Calculated properties

formula  case  theory  remark  log10 of the net rate per site in s⁻¹, ignoring competing reactions (150 °C)  log10 of the net rate per site in s⁻¹, ignoring competing reactions (250 °C)  log10 of the net rate per site in s⁻¹, ignoring competing reactions (350 °C)  log10 of the net rate per site in s⁻¹, ignoring competing reactions (450 °C)
amorphous SiO2 with 4.1 OH per nm²  reaction OH* + tBuCOOH → O2CtBu* + H2O (tBuCOOH = pivalic acid), 1.45 nm² cell, gas at 10 Pa  transition-state theory on optB88-vdW//r2SCAN+rVV10  r2SCAN+rVV10 missed its lab check on sticking probabilities; one patch of a glass that a learned potential made; the saddle covers only part of the step; the slab has a lower form  -2.2  -0.5  -0.7  -0.9